Computed values

## Sr$_{2}$Cu$_{7}$O$_{9}$ in P4$_{2}$/mmc, element: Sr
HSE06, harmonic results
root-mean-square displacement of Sr along one axis at 298 K by HSE06: 0.067 Å

## Ba4SrFeOs2O12 in P4, element: Sr
HSE06, harmonic results
root-mean-square displacement of Sr along one axis at 298 K by HSE06: 0.071 Å